compound, system, functional, remark, result
free-standing (001) slab of antipolar orthorhombic (Pbca) Hf0.5Zr0.5O2 with 6 cation layers, "indexed on a 10.0 × 5.2 × 5.1 Å cell, Hf and Zr in alternate planes, bare, doped with 1 Si for Hf per 53 Å² cell, dopants in the second cation layer", r2SCAN on r2SCAN+rVV10 geometries, not checked against measurements, solution energy (taking up α-cristobalite and giving off monoclinic HfO2) 0.765 eV per Si; change on doping in the vacuum-level step (face near the dopants minus far face) 0.99 eV
"freestanding ZrO2 membrane with (101) faces and 6 cation layers, derived from the tetragonal P42/nmc polymorph", "bare (1×2) cell, 1 Si_Zr per 91 Å², dopants in the cation layer beneath the outermost one, indexed on a 3.6 × 3.6 × 5.2 Å cell", r2SCAN on r2SCAN+rVV10 geometries, not checked against measurements, solution energy (taking up α-cristobalite and giving off monoclinic ZrO2) 0.647 eV per Si; change on doping in the vacuum-level step (face near the dopants minus far face) 0.08 eV
freestanding rutile-type GeO2 (P42/mnm) nanosheet with (110) faces and a thickness of 6 cation layers, "bare 2×1 supercell of 36 Å² with 1 Si substituting for Ge, dopants at mid-film", r2SCAN on r2SCAN+rVV10 geometries, not checked against measurements, solution energy (taking up α-cristobalite and giving off rutile GeO2) 0.690 eV per Si; magnitude of the change on doping in the vacuum-level step 0.05 eV